A Si dangling bond (backed by two Si and one Ge, a centre of the Pb family) with As in place of the Si near the interface of SiO2 on Si0.75Ge0.25(001) coherently strained to Si (0.9 Å from interface 1 on the Si0.75Ge0.25 side) was studied in r²SCAN (remark: one site in one model; not checked against measurements), where its passivation reaction energy (negative if exothermic) exchanging atoms with grey As and Si (Fermi level at mid-gap of Si0.75Ge0.25) equals -1.46 eV.
a silicon dangling bond bonded to three N with As substituted for the silicon atom, near the interface of Si3N4 on the polar faces of Al0.25Ga0.75N (amorphous Si3N4 on Al0.25Ga0.75N(000-1) (N face), interface no. 2, 5.1 Å from the interface into the Si3N4) was studied in r²SCAN (remark: one site in one model; not checked against measurements), where its passivation reaction energy (negative if exothermic) exchanging atoms with grey As and Si (Fermi level at mid-gap of Al0.25Ga0.75N) equals 1.01 eV.